{"formula": "Na4BaP2", "sg": "No. 166", "xc": "DFT-PBEsol", "remark": "doubtful", "average ε_∞": 8.568, "orientationally averaged refractive index in the long-wavelength limit": 2.927}
{"formula": "KTlGeCl5Br", "sg": "Imm2", "case": "on the lattice of RbTlGeCl5Br", "xc": "DFT-PBEsol", "average ε_∞": 3.713, "orientationally averaged refractive index in the long-wavelength limit": 1.927}
{"formula": "HgMg3Te3Se", "sg": "R3m", "xc": "DFT-PBEsol", "remark": "doubtful", "average ε_∞": 7.076, "orientationally averaged refractive index in the long-wavelength limit": 2.660}
{"formula": "LaTeF", "sg": "No. 194", "xc": "DFT-PBEsol", "remark": "doubtful", "average ε_∞": 8.688, "average lattice thermal conductivity at 300 K [W/mK]": 5.204, "κ_lat ⊥ c at 300 K [W/mK]": 4.716, "phonon thermal conductivity along the c-axis at 300 K [W/mK]": 6.179, "average lattice thermal conductivity of the isotopically pure crystal at 300 K [W/mK]": 5.336, "orientationally averaged refractive index in the long-wavelength limit": 2.948}
{"formula": "NaLi2TlI4", "sg": "Cmmm", "xc": "DFT (LDA)", "average ε_∞": 4.685, "orientationally averaged refractive index in the long-wavelength limit": 2.165}
{"formula": "MgZnS2", "sg": "No. 33", "xc": "AK13", "average ε_∞": 3.886, "orientationally averaged refractive index in the long-wavelength limit": 1.971}
{"formula": "K2MgCdP2", "sg": "No. 115", "xc": "DFT-PBEsol", "remark": "doubtful", "average ε_∞": 7.568, "average lattice thermal conductivity at 300 K [W/mK]": 2.791, "κ_lat ⊥ c at 300 K [W/mK]": 3.541, "phonon thermal conductivity along the c-axis at 300 K [W/mK]": 1.290, "average lattice thermal conductivity of the isotopically pure crystal at 300 K [W/mK]": 2.821, "orientationally averaged refractive index in the long-wavelength limit": 2.751}
{"formula": "Ba4SnSiSe8", "sg": "No. 6", "case": "cell parameters taken from Ba4SnSiS8", "xc": "DFT-PBEsol", "remark": "doubtful", "average ε_∞": 7.132, "orientationally averaged refractive index in the long-wavelength limit": 2.671}